CdHfCl6 (space group R3, no. 146), freestanding sheet, 3-layer | PBE | calculated smallest direct gap 3.718 eV
grattarolaite (Fe$_3$PO$_7$) (space group R3m, #160), neutral Fe vacancy, 33-atom cell | LDA (remark: not the ground state) | total spin moment per cell 37 μ_B | largest local magnetic moment (spin contribution) 4.047 μ_B
trigonal CuNi$_2$Co$_3$ (space group P$\bar{3}$m1, #164), substitutional Fe on the Co site (next to 9 Co and 3 Ni), 16.7% Fe | PW91 | mean density of states in a window of roughly ±0.4 eV centred on E$_F$ 1.109 states/eV per atom | spin polarization P close to the Fermi level -56.03 % | total spin moment per cell 12.73 μ_B | largest local magnetic moment (spin contribution) 2.463 μ_B
monoclinic Sc$_2$O$_3$, (100) slab, 4.3 Å film | PET-MAD-S 1.6 (machine-learned potential) | γ$_{surf}$ 1.45 J m-2
rutile TiO$_2$, (110) slab, 16.2 Å film | r2SCAN | electron affinity (EA) 5.58 eV; vs measured: TiO2 (rutile, P42/mnm): electron affinity = 3.9 eV (approximate)
GeSi3 (space group P3m1), (11-20) surface, 3.9 Å film, hydrogen-capped | PET-OMat-S (machine-learned potential) | E$_{surf}$ with the bulk solid and H$_2$ molecules as reference states 0.119 J m-2
tetragonal FeSe (space group P4/nmm, #129), neutral Fe vacancy, under -1.5% of biaxial strain in the (001) plane, 32-atom cell, Se-rich | PET-OMat-S (machine-learned potential) (remark: doubtful: it includes the strain energy of another functional's geometry) | energy of formation -0.14 eV
orthorhombic Ni$_3$Co$_2$Si$_{10}$ (space group Immm, #71) | LDA | volume 12.5 Å3/atom
rhombohedral InZnScO$_4$ (space group R3m, #160) | PBE | unit-cell parameter a 3.429 Å | unit-cell parameter c 26.79 Å | density ρ 5.280 g cm⁻³ | mean nearest-neighbor separation 2.051 Å | minimum nearest-neighbour distance 1.980 Å
monoclinic Al$_2$Ga$_3$InAs$_5$N (space group Cm, #8) | SevenNet-0 (machine-learned potential) | E$_{form}$ -0.26 eV per atom
ζ′-SnAu$_5$ | PBE (remark: doubtful) | mean density of states in a window of roughly ±0.4 eV centred on E$_F$ 0.258 states/eV per atom
rhombohedral FeNi (space group R$\bar{3}$m, #166), (10$\bar{1}$0) slab, 3.6 Å film | PET-OMat-S (machine-learned potential) | γ$_{surf}$ 2.33 J m-2